| Compound | Space group | Theory | Result |
|---|---|---|---|
| PtSi$_{2}$Y$_{3}$Zn$_{3}$ | P-62m | r²SCAN | interband part of Im ε(ω) at a photon energy of 3 eV 16; interband part of Im ε(ω) at a photon energy of 5 eV 9.2 |
| CaNi$_{4}$Sn$_{2}$Y | P-6m2 | r²SCAN | interband part of Im ε(ω) at a photon energy of 0.5 eV 30; interband part of Im ε(ω) at a photon energy of 0.75 eV 13; interband part of Im ε(ω) at a photon energy of 1 eV 11; interband part of Im ε(ω) at a photon energy of 1.25 eV 10; interband part of Im ε(ω) at a photon energy of 1.5 eV 12; interband part of Im ε(ω) at a photon energy of 2 eV 10 |
| La$_{3}$Rh$_{4}$Sb$_{4}$ | Immm | r²SCAN | interband part of Im ε(ω) at a photon energy of 0.5 eV 32; interband part of Im ε(ω) at a photon energy of 0.75 eV 26; interband part of Im ε(ω) at a photon energy of 1 eV 20; interband part of Im ε(ω) at a photon energy of 1.25 eV 19; interband part of Im ε(ω) at a photon energy of 1.5 eV 19; interband part of Im ε(ω) at a photon energy of 2 eV 18 |
| Zr3Ni2Cu4 | P-62m | r²SCAN | interband part of Im ε(ω) at a photon energy of 0.5 eV 112; interband part of Im ε(ω) at a photon energy of 0.75 eV 74; interband part of Im ε(ω) at a photon energy of 1 eV 37; interband part of Im ε(ω) at a photon energy of 1.25 eV 29; interband part of Im ε(ω) at a photon energy of 1.5 eV 19; interband part of Im ε(ω) at a photon energy of 2 eV 19 |
| Rh5Cu2SiB2 | P4/mbm | r²SCAN | interband part of Im ε(ω) at a photon energy of 3 eV 13; interband part of Im ε(ω) at a photon energy of 5 eV 7.7 |
| CPSb$_{2}$Zr$_{4}$ | P-3m1 | r²SCAN | interband part of Im ε(ω) at a photon energy of 3 eV 14; interband part of Im ε(ω) at a photon energy of 5 eV 8.5 |
| AuCu$_{2}$Zn | P4/mmm | r²SCAN | interband part of Im ε(ω) at a photon energy of 0.5 eV 77; interband part of Im ε(ω) at a photon energy of 0.75 eV 27; interband part of Im ε(ω) at a photon energy of 1 eV 10; interband part of Im ε(ω) at a photon energy of 1.25 eV 5.6; interband part of Im ε(ω) at a photon energy of 1.5 eV 3.7; interband part of Im ε(ω) at a photon energy of 2 eV 4.5 |
| AgCu$_{3}$ | P4/nmm | r²SCAN | interband part of Im ε(ω) at a photon energy of 3 eV 5.3; interband part of Im ε(ω) at a photon energy of 5 eV 5.4 |
| V2Ru3Rh3 | Pmmm | r²SCAN | interband part of Im ε(ω) at a photon energy of 0.5 eV 93; interband part of Im ε(ω) at a photon energy of 0.75 eV 60; interband part of Im ε(ω) at a photon energy of 1 eV 68; interband part of Im ε(ω) at a photon energy of 1.25 eV 65; interband part of Im ε(ω) at a photon energy of 1.5 eV 55; interband part of Im ε(ω) at a photon energy of 2 eV 57 |
| CaCuPtY | Amm2 | r²SCAN | interband part of Im ε(ω) at a photon energy of 3 eV 9.4; interband part of Im ε(ω) at a photon energy of 5 eV 5.3 |
| AgGaMgPd | F-43m | r²SCAN | interband part of Im ε(ω) at a photon energy of 0.5 eV 32; interband part of Im ε(ω) at a photon energy of 0.75 eV 9.5; interband part of Im ε(ω) at a photon energy of 1 eV 3.6; interband part of Im ε(ω) at a photon energy of 1.25 eV 2.0; interband part of Im ε(ω) at a photon energy of 1.5 eV 1.3; interband part of Im ε(ω) at a photon energy of 2 eV 0.52 |
| Cu$_{4}$Hf$_{2}$Si$_{4}$Y | Immm | r²SCAN | interband part of Im ε(ω) at a photon energy of 3 eV 18; interband part of Im ε(ω) at a photon energy of 5 eV 11 |